Simulation summary

| Formula | Case | Theory | Remark | ΔQ relative to Ru self-diffusion (ΔEm − Eb, vacancy mechanism, Eb > 0 for attraction) [eV] |
|---|---|---|---|---|
| Sb_Ru substitutional defect in amorphous Ru72B28 | mean over sites | DFT (r2SCAN) | this method missed its lab check; a learned potential made the glass; some hops differ from the host atom's; only 1 site gave a value; sites were chosen for an easy hop of the host's atom | -1.37 |
| Pt_Ru substitutional defect in amorphous Ru50Ta50 | mean over sites | PBEsol on r²SCAN geometries | the same calculation in r2SCAN missed its lab check; a learned potential made the glass; only 2 sites gave a value; sites were chosen for an easy hop of the host's atom | -0.05 |